TiNi27Si26 (space group Pm-3m) by r²SCAN -> average volume per atom 11.1 Å3/atom
Pd2Sb (space group I4/mmm) by r2SCAN with the RPA's correction -> mean energy of a vacancy set including the random-phase approximation correction 1.05 eV
double perovskite Nd$_{2}$MgTiO$_{6}$ by r²SCAN -> density ρ 6.36 g/cm3, formation energy ΔE$_{cp}$ relative to the most competing phases -26 meV atom⁻¹
TaW7 (space group Im-3m), (110) surface by r2SCAN+rVV10 -> γ$_{surf}$ 3.84 J/m^2
tetragonal CuAlGeTe$_{4}$ (space group I$\bar{4}$, tetragonal), (101) surface by r2SCAN+rVV10 (remark: may be polar) -> γ$_{surf}$ 0.54 J/m^2
cubic MoF6 (space group Im-3m) by HSE06+D3 -> formation enthalpy -2.45 eV/atom
Zn$_{2}$SiO$_{4}$-III by r²SCAN -> formation energy of a surface O vacancy 4.21 eV
SmCu2Ge2 (space group I4/mmm), (103) surface by RPBE -> ΔE_N (RPBE) 0.45 eV
Fe3Pt7 (space group P4/mmm), elements: metals by r²SCAN -> lowest E$_{f}$ (antisite pair) 0.08 eV
triclinic LiCa$_{7}$Zr$_{8}$(BO$_{3}$)$_{16}$ (space group P1, triclinic) by PBE0 -> density ρ 3.57 g/cm3, formation energy ΔE$_{cp}$ relative to the most competing phases 40 meV atom⁻¹
tetragonal Dy$_{2}$Mo$_{3}$O$_{12}$ (space group P$\bar{4}$2$_{1}$m, tetragonal) by HSE06 (remark: 4f levels left out) -> calculated direct gap E$_{g}$^dir 5.17 eV
Ag2CuAsSe4 (space group I-4) by r²SCAN -> density ρ 5.71 g/cm3, formation energy ΔE$_{cp}$ relative to the most competing phases 20 meV atom⁻¹, energy of cohesion 2.96 eV/atom
orthorhombic CaTi$_{2}$O$_{4}$ (space group Cmcm, orthorhombic) by the RPA on the rivals' mixture (on r2SCAN's orbitals) -> energy relative to the competing phase assemblage in the random-phase approximation 20 meV atom⁻¹
Sr24Ca7ZnO32 (space group R3m) by PBE0 -> calculated band-gap energy 5.26 eV
orthorhombic La$_{2}$Ga$_{4}$O$_{9}$ (space group Pbam, orthorhombic), (121) surface by r²SCAN (remark: perhaps lowered by a distortion) -> γ$_{surf}$ 0.97 J/m^2
tetragonal Ag$_{2}$MgGeSe$_{4}$ (space group I$\bar{4}$, tetragonal) by DD-r2SCANH with spin-orbit coupling -> calculated band-gap energy 1.75 eV
orthorhombic Ba$_{2}$La$_{2}$O$_{5}$ (space group Pnma, orthorhombic) by r²SCAN -> bulk modulus B$_{0}$ 67 GPa
tetragonal Ni$_{2}$MnGa (space group I4/mmm, tetragonal) by r2SCAN, for its lowest face -> E$_{surf}$ 1.68 J/m^2, workfunction ϕ 4.69 eV
Mg2Au5 (space group C2/c) by r²SCAN -> bulk modulus B$_{0}$ 114 GPa
trigonal NdHfSbO$_{6}$ (space group P312, trigonal), (11$\bar{2}$2) surface by band alignment (HSE06, as a correction to r2SCAN) (remark: about 1.9 eV less on a face of like energy; 4f levels left out) -> E$_{v}$(cubic SiC) − E$_{v}$ at the HSE06 level 1.17 eV, HSE06 limiting barrier height for carriers from cubic SiC at the most stable facet 1.17 eV
1T-NbTe$_{2}$ by r2SCAN+D4 -> E$_{exfol}$ 19.3 meV/Å², non-dispersion part of the exfoliation energy 6.33 meV/Å²
triclinic Pb$_{7}$Ni$_{8}$InI$_{8}$O$_{48}$ (space group P1, triclinic) by r²SCAN -> average volume per atom 13.3 Å3/atom
ScSn3 (space group Pm-3m) by r2SCAN+rVV10 -> average volume per atom 23.9 Å3/atom
Sc2AlSi2 (space group P4/mbm), no spin by r2SCAN+rVV10 -> density ρ 3.33 g/cm3, energy of cohesion 5.12 eV/atom, N(E$_{F}$) 0.314 per eV per atom